| Crystal | Case | Method | Remark | Core-level O 1s binding energy (from the Fermi level, calibrated to one measured line) [eV] |
|---|---|---|---|---|
| clean, distorted cubic TaN(100) surface | O atom (bonded to C, and to Ta of the surface; accepting an H bond from O) of intact adsorbed hexafluoroacetylacetone (enol), adsorbate coverage of 0.65 per nm² | r²SCAN ΔSCF on r²SCAN+rVV10 geometries | its lab check passed, but had no case like this; the thin slab distorts; the surface is metastable, as it has a lower form; the slab is probably too thin, so it may be 0.4 eV off | 532.01 |